First-principles data

## ordered ScTa0.5Nb0.5O4 (space group Cm)
RPBE results
remark: doubtful: it includes the strain energy of another functional's geometry
formation energy: -2.98 eV atom⁻¹

## B31 nickel monosilicide
GGA-PBE results
formation energy: -0.47 eV atom⁻¹
experiment: formation enthalpy = -21.41 kcal/mol (298 K)

## ordered In0.4Ga0.6P0.4As0.6 (space group Cm)
PBE+D3(BJ) results
formation energy: -0.28 eV atom⁻¹

## ordered Ge0.5Si0.5O2 (space group Cc)
GGA-PBEsol results
remark: doubtful: it includes the strain energy of another functional's geometry
formation energy: -2.13 eV atom⁻¹

## BIn2PSb2 (space group P3m1)
GGA-PBE results
formation energy: 0.22 eV atom⁻¹

## TaNbTe8 (space group P422)
LDA results
remark: doubtful: it includes the strain energy of another functional's geometry
formation energy: -0.30 eV atom⁻¹

## ordered Cs0.25K0.75NaSe (space group P-43m)
PET-OMAD-S (machine-learned potential) results
formation energy: -0.99 eV atom⁻¹

## ordered InSe0.5S0.5 (space group Pmn21)
r²SCAN results
remark: doubtful: it includes the strain energy of another functional's geometry
formation energy: -0.66 eV atom⁻¹

## CGe2Si (space group R3m)
PET-OMAD-S (machine-learned potential) results
formation energy: 0.48 eV atom⁻¹

## Sb4SeSTe4 (space group Pm)
LDA results
formation energy: -0.15 eV atom⁻¹

## NbSi4W (space group C2/m)
LDA results
remark: doubtful: it includes the strain energy of another functional's geometry
formation energy: -0.49 eV atom⁻¹

## ClCs3O (space group P63/mmc)
LDA results
formation energy: -1.83 eV atom⁻¹

## TaMoN (space group P4/nmm)
PET-MAD-S 1.6 (machine-learned potential) results
formation energy: -0.89 eV atom⁻¹

## massicot (lead monoxide), sheet, 1 layer
PBE+D3(BJ) results
formation energy: -1.03 eV atom⁻¹

## MoNbReS8W (space group Pmm2)
PET-MAD-S 1.6 (machine-learned potential) results
remark: doubtful: it includes the strain energy of another functional's geometry
formation energy: -0.90 eV atom⁻¹

## Sc3Al2N5 (space group Immm)
LDA results
formation energy: -1.91 eV atom⁻¹

## C2N4NbTa4W (space group Imm2)
LDA results
formation energy: -1.27 eV atom⁻¹

## HgMgTe3Zn (space group P3m1)
GGA-PBEsol results
formation energy: -0.43 eV atom⁻¹

## AlAs6In4Sc (space group P3m1)
PBE+rVV10L results
remark: doubtful: it includes the strain energy of another functional's geometry
formation energy: -0.31 eV atom⁻¹

## C4Nb3W (space group Pm-3m)
LDA results
formation energy: -0.45 eV atom⁻¹

## HfTaZr2Ti4Si8 (space group Cm)
WC results
remark: doubtful: it includes the strain energy of another functional's geometry
formation energy: -0.82 eV atom⁻¹

## ordered Al0.5Ga0.5N (space group P-4m2)
GGA-PBE results
remark: doubtful: it includes the strain energy of another functional's geometry
formation energy: -0.92 eV atom⁻¹

## CoFeMnNi5 (space group P4/mmm)
GGA-PBE results
formation energy: 0.00 eV atom⁻¹

## S3Se2TeW3 (space group Cm), sheet, 1 layer
r²SCAN+D3(BJ) results
formation energy: -0.59 eV atom⁻¹

## L12 Ag3Au
GGA-PBE results
remark: doubtful: it includes the strain energy of another functional's geometry
formation energy: -0.02 eV atom⁻¹

## nickel disilicide (space group I4/mcm)
SevenNet-l3i5 (machine-learned potential) results
formation energy: -0.25 eV atom⁻¹
experiment: NiSi2 (Fm-3m): formation enthalpy = -0.296 eV/atom

## HfSi4Ta (space group C2/m)
GGA-PBEsol results
formation energy: -0.50 eV atom⁻¹

## FeS2Se2Ti2 (space group C2/m)
GGA-PBEsol results
formation energy: -1.12 eV atom⁻¹

## Ga5P2NAs2 (space group Pm)
GGA-PBE results
formation energy: -0.24 eV atom⁻¹

## CoNi3Si8 (space group Pmmm)
LDA results
remark: doubtful: it includes the strain energy of another functional's geometry
formation energy: -0.52 eV atom⁻¹

## Cd3F2Br2Cl2 (space group Fmmm)
LAK results
remark: doubtful: it includes the strain energy of another functional's geometry
formation energy: -1.65 eV atom⁻¹

## Br6CsRbSn (space group F-43m)
PBE+D3(BJ) results
remark: doubtful: it includes the strain energy of another functional's geometry
formation energy: -1.63 eV atom⁻¹